Calculated properties

With G0W0@ωB97X-D3(BJ)//ωB97X-D3(BJ), we obtain for gaseous GeCl3(OiPr) (name: trichloro(isopropoxy)germane) a vertical ionization energy from occupied level 13 (counted from the HOMO, degenerate levels as one) of 16.6 eV, a vertical ionization energy from occupied level 14 (counted from the HOMO, degenerate levels as one) of 18.6 eV and a vertical ionization energy from occupied level 15 (counted from the HOMO, degenerate levels as one) of 20.0 eV.

Calculations on one Ta adatom on strained Al(111) (εxx = εyy = +1.5%) with transition-state theory on RPBE with r²SCAN+rVV10's prefactor (remark: not checked against measurements; the adatom is metastable, as it's lower once it enters or rearranges the surface; the prefactor is assumed, and may be tenfold off; only a scale, as the barrier is under 3 kT) yield an adatom-surface atom exchange rate per path at 100 °C of 1.1e+11 s⁻¹, an adatom-surface atom exchange rate per path at 250 °C of 2.6e+11 s⁻¹ and an adatom-surface atom exchange rate per path at 400 °C of 4.2e+11 s⁻¹.

Calculations on substitutional defect W_Te in an unsupported 2H-MoTe2 sheet one monolayer thick with r²SCAN+rVV10 yield an equilibrium charge state at midgap of 0.00 e.

With r2SCAN, we obtain for an O atom (bonded to 2 Ga and 1 Zn at 1.85 to 1.89 Å) in amorphous In-Ga-Zn oxide (In:Ga:Zn = 1:2:1) (defect-free, quenched sample 7) (remark: such values missed their lab check; a learned potential made the glass) a ¹⁷O quadrupole coupling constant (C_Q) of 5.12 MHz and an EFG tensor asymmetry of 0.60.

With transition-state theory on rev-vdW-DF2//r²SCAN+rVV10, we obtain for the etch step (*Si)2(*SiF)SiF + Cl2(g) → (*Si)2SiClF + *SiClF (Cl2 breaking the Si-Si dimer bond) on F-terminated Si(100)-(2×1) (one F per dimer atom) (1.18 nm² slab model) (remark: r2SCAN+rVV10 missed its lab check on barriers; a lower path may exist; for an etchant aimed at that atom, though a free one may go elsewhere) a common logarithm of the rate in s⁻¹ per empty site for crossing the barrier from the gas at 1 Torr and 25 °C of 0.7, a common logarithm of the rate in s⁻¹ per empty site for crossing the barrier from the gas at 1 Torr and 250 °C of 1.5, a common logarithm of the rate in s⁻¹ per empty site for crossing the barrier from the gas at 1 Torr and 600 °C of 2.0, a base-10 logarithm of the first-order rate constant in s⁻¹ for reaction of the adsorbed reactant at 25 °C of 7.6 and a base-10 logarithm of the first-order rate constant in s⁻¹ for reaction of the adsorbed reactant at 250 °C of 9.4.

With PBEsol on HSE06 geometries, we obtain for the Cd_Ga–V_N center in GaN (gallium(III) nitride) (charge +1, spin 1/2, about Cs symmetry, nucleus: Cd with 3 N at 2.17 to 2.18 Å, part of the defect and with the most spin) (remark: this charge is never the stable one) a Voronoi spin population of the atom of 0.153 electrons.

With CCSD(T)//ωB97X-D3(BJ), we obtain for gaseous Htriaz (name: 1,3-diisopropyltriazene) (remark: not checked against measurements; more diffuse functions might bind the anion more; the ion is at best metastable) a vertical detachment energy (VDE) of the anion of -0.11 eV.

With HSE06 (partly with r²SCAN force constants) + T-matrix, we obtain for Pd on Mg's site in MgO (space group Fm-3m) (neutral, 2 unpaired electrons) (remark: not checked against measurements; leaves out scattering by the defect's spin or reorientation) a minimum resonant phonon-scattering frequency, sharp or broad, from the phase shifts δ(ω) of 5.1 THz.

Calculations on the reaction Ni(tmeda)(C2H5)Cl* → Ni(tmeda)Cl* + C2H5* on Al-terminated Ni2Al3(10-11) (tmeda: tetramethylethylenediamine) with r²SCAN+rVV10//rev-vdW-DF2 (remark: this method puts whole depositions too far uphill; a bond is so stretched that an adsorbate may be little more than its pieces; a pose with a barely broken bond is lower) yield a ΔE_rxn (species adsorbed separately) of -1.76 eV.

Calculations on the point defect Ca_Hf in monoclinic hafnia (charge -1, spin 1/2, about C1 symmetry, nucleus: O with 3 Hf at 2.04 to 2.19 Å, 2.74 Å from the atom with the most spin) with DD-PBE0 on HSE06 geometries (remark: this charge is never the stable one; the sign means little, as η is near 1) yield a ¹⁷O CQ of -1.44 MHz.

Calculations on diamond:As (Fd-3m host, 1.56% As occupancy of the C sites, 2.8×10²¹ dopants per cm³) (periodically repeated neutral dopants, lattice constants fixed at the undoped r2SCAN values, no SOC) with HSE06 on r²SCAN geometries (remark: this method missed its lab check) yield a calculated bandgap shift upon doping, measured between the host-like band edges of -0.285 eV.

Calculations on a Zn atom (bonded to 4 O; 3.06 Å from the defect) at an O vacancy holding one H (charge +1; as H on metal; the missing O was bonded to 2 In and 1 Ga; nearest metals Ga at 1.7 Å, In at 2.2 Å, In at 2.3 Å, Ga at 3.0 Å and Zn at 3.1 Å) in a-InGaZnO4 (low density, 4.75 g/cc) with r2SCAN (remark: such values missed their lab check; a learned potential made the glass) yield an electric quadrupole interaction constant C_Q(⁶⁷Zn) of 26.5 MHz and an EFG tensor asymmetry of 0.50.